CaNi2GeP (I4mm) by r2SCAN meta-GGA => absorption cross section per unit volume of a small sphere in water from 400 to 700 nm 18 μm²/μm³, absorption cross section per unit volume of a small sphere in water from 700 to 1350 nm 9.9 μm²/μm³
LaPd5In2 (Immm) by r2SCAN meta-GGA => absorption cross section per unit volume of a small sphere in water from 400 to 700 nm 17 μm²/μm³, absorption cross section per unit volume of a small sphere in water from 700 to 1350 nm 5.8 μm²/μm³
Zr4ZnGaN2 (P-6m2) by r2SCAN meta-GGA => absorption cross section per unit volume of a small sphere in water from 400 to 700 nm 16 μm²/μm³, absorption cross section per unit volume of a small sphere in water from 700 to 1350 nm 4.8 μm²/μm³
Ca2MgPt3Al4 (P-4m2) by r2SCAN meta-GGA => absorption cross section per unit volume of a small sphere in water from 400 to 700 nm 33 μm²/μm³, absorption cross section per unit volume of a small sphere in water from 700 to 1350 nm 3.6 μm²/μm³
La3Ag4Zn4 (Immm) by r2SCAN meta-GGA => absorption cross section per unit volume of a small sphere in water from 400 to 700 nm 34 μm²/μm³, absorption cross section per unit volume of a small sphere in water from 700 to 1350 nm 4.2 μm²/μm³
RuZnSi4 (I4/mcm) by r2SCAN meta-GGA => absorption cross section per unit volume of a small sphere in water from 400 to 700 nm 6.5 μm²/μm³, absorption cross section per unit volume of a small sphere in water from 700 to 1350 nm 1.1 μm²/μm³
Zr6RhSn2 (P-62m) by r2SCAN meta-GGA => absorption cross section per unit volume of a small sphere in water from 400 to 700 nm 16 μm²/μm³, absorption cross section per unit volume of a small sphere in water from 700 to 1350 nm 5.0 μm²/μm³
scandium diiodide (P63mc) by r2SCAN+rVV10 => absorption cross section per unit volume of a small sphere in water from 400 to 700 nm 1.7 μm²/μm³, absorption cross section per unit volume of a small sphere in water from 700 to 1350 nm 22 μm²/μm³
La8As3PS4 (R-3m) by r2SCAN+rVV10 => absorption cross section per unit volume of a small sphere in water from 400 to 700 nm 9.4 μm²/μm³, absorption cross section per unit volume of a small sphere in water from 700 to 1350 nm 24 μm²/μm³
Y3GaTe2 (Immm) by r2SCAN+rVV10 => absorption cross section per unit volume of a small sphere in water from 400 to 700 nm 17 μm²/μm³, absorption cross section per unit volume of a small sphere in water from 700 to 1350 nm 8.4 μm²/μm³
Ti6CP2 (P-62m) by r2SCAN meta-GGA => absorption cross section per unit volume of a small sphere in water from 400 to 700 nm 16 μm²/μm³, absorption cross section per unit volume of a small sphere in water from 700 to 1350 nm 3.5 μm²/μm³
Sr2MgAu4Ge3 (P-4m2) by r2SCAN meta-GGA => absorption cross section per unit volume of a small sphere in water from 400 to 700 nm 20 μm²/μm³, absorption cross section per unit volume of a small sphere in water from 700 to 1350 nm 7.7 μm²/μm³